When rhombohedral rubidium calcium neptunium oxide (RbCa2NpO6) (R3, no. 146) is calculated with r2SCAN shifted to the HSE06 gap + SOC, the zero-frequency electronic refractive index is 1.92, the electronic dielectric constant is 3.68, the refractive index at 589 nm is 1.98, the optical anisotropy Δn in the long-wavelength limit is 0.023, the Δn(589 nm) is 0.027 and the Abbe number Vd is 18.